Ga2GeTe (space group I-42d), carriers: electrons by HSE06 -> me* (HSE06, lightest direction) 0.06 m_e, maximum eigenvalue of the electron effective mass tensor at the HSE06 level 0.06 m_e, n-type DOS effective mass md* at the HSE06 level 0.06 m_e, assured m*_DOS,e (HSE06) 0.06 m_e, electron complexity factor (HSE06) 0.9, assured Nv*K* for electrons (HSE06) 0.9
SnIn2ZnO6 (space group Ibca), carriers: electrons by HSE06 -> me* (HSE06, lightest direction) 0.24 m_e, maximum eigenvalue of the electron effective mass tensor at the HSE06 level 0.24 m_e, assured m*_DOS,e (HSE06) 0.24 m_e, electron complexity factor (HSE06) 1, assured Nv*K* for electrons (HSE06) 1, minimum direct CB1–CB2 splitting near the CBM (HSE06, up to 5 eV) 3.99 eV
chalcopyrite AlAgTe2, carriers: electrons by HSE06 -> me* (HSE06, lightest direction) 0.14 m_e, maximum eigenvalue of the electron effective mass tensor at the HSE06 level 0.15 m_e, assured m*_DOS,e (HSE06) 0.14 m_e, electron complexity factor (HSE06) 0.9, assured Nv*K* for electrons (HSE06) 0.9, minimum same-k energy spacing from the lowest conduction band to the next near the conduction band minimum in HSE06 0.58 eV
MgZrO3 (space group R3c), carriers: electrons by HSE06 -> me* (HSE06, lightest direction) 1.86 m_e, maximum eigenvalue of the electron effective mass tensor at the HSE06 level 2.33 m_e, assured m*_DOS,e (HSE06) 6.97 m_e, electron complexity factor (HSE06) 6.5, assured Nv*K* for electrons (HSE06) 6.5, minimum same-k energy spacing from the lowest conduction band to the next near the conduction band minimum in HSE06 0.03 eV
Mg14HgFeSi8O32 (space group P-1), carriers: electrons by HSE06 (remark: without spin-orbit coupling) -> me* (HSE06, lightest direction) 0.58 m_e, maximum eigenvalue of the electron effective mass tensor at the HSE06 level 1.11 m_e, assured m*_DOS,e (HSE06) 0.59 m_e, electron complexity factor (HSE06) 0.7, assured Nv*K* for electrons (HSE06) 0.7, minimum same-k energy spacing from the lowest conduction band to the next near the conduction band minimum in HSE06 0.90 eV
Ba3SrTi4O12 (space group I4mm), carriers: electrons by HSE06 -> me* (HSE06, lightest direction) 0.46 m_e, maximum eigenvalue of the electron effective mass tensor at the HSE06 level 8.87 m_e, assured m*_DOS,e (HSE06) 1.15 m_e, electron complexity factor (HSE06) 2.3, assured Nv*K* for electrons (HSE06) 2.3, minimum same-k energy spacing from the lowest conduction band to the next near the conduction band minimum in HSE06 0.35 eV
ScY3O6 (space group Ia-3), carriers: electrons by HSE06 -> me* (HSE06, lightest direction) 0.67 m_e, maximum eigenvalue of the electron effective mass tensor at the HSE06 level 0.67 m_e, assured m*_DOS,e (HSE06) 0.64 m_e, electron complexity factor (HSE06) 0.9, assured Nv*K* for electrons (HSE06) 0.9, minimum same-k energy spacing from the lowest conduction band to the next near the conduction band minimum in HSE06 0.64 eV
Ag8InGa7O16 (space group C2/m), carriers: electrons by HSE06 -> me* (HSE06, lightest direction) 0.25 m_e, maximum eigenvalue of the electron effective mass tensor at the HSE06 level 0.47 m_e, assured m*_DOS,e (HSE06) 0.38 m_e, electron complexity factor (HSE06) 1, assured Nv*K* for electrons (HSE06) 1, minimum same-k energy spacing from the lowest conduction band to the next near the conduction band minimum in HSE06 2.05 eV
HgCdO2 (space group C2/m), carriers: both by HSE06 -> me* (HSE06, lightest direction) 0.24 m_e, maximum eigenvalue of the electron effective mass tensor at the HSE06 level 0.59 m_e, assured m*_DOS,e (HSE06) 0.39 m_e, electron complexity factor (HSE06) 1.1, assured Nv*K* for electrons (HSE06) 1.1, minimum direct CB1–CB2 splitting near the CBM (HSE06, up to 5 eV) 3.94 eV
YSc3O6 (space group Ia-3), carriers: electrons by HSE06 -> me* (HSE06, lightest direction) 1.06 m_e, maximum eigenvalue of the electron effective mass tensor at the HSE06 level 1.06 m_e, assured m*_DOS,e (HSE06) 1.04 m_e, electron complexity factor (HSE06) 1, assured Nv*K* for electrons (HSE06) 1, minimum same-k energy spacing from the lowest conduction band to the next near the conduction band minimum in HSE06 0.60 eV
MoMg3O6 (space group R-3), carriers: electrons by HSE06 -> me* (HSE06, lightest direction) 2.92 m_e, maximum eigenvalue of the electron effective mass tensor at the HSE06 level 3.37 m_e, assured m*_DOS,e (HSE06) 6.01 m_e, electron complexity factor (HSE06) 3.6, assured Nv*K* for electrons (HSE06) 3.6, minimum same-k energy spacing from the lowest conduction band to the next near the conduction band minimum in HSE06 0.02 eV
Ti2SrBaO6 (space group I4mm), carriers: electrons by HSE06 -> me* (HSE06, lightest direction) 0.44 m_e, maximum eigenvalue of the electron effective mass tensor at the HSE06 level 7.79 m_e, assured m*_DOS,e (HSE06) 1.09 m_e, electron complexity factor (HSE06) 2.2, assured Nv*K* for electrons (HSE06) 2.2, minimum same-k energy spacing from the lowest conduction band to the next near the conduction band minimum in HSE06 0.31 eV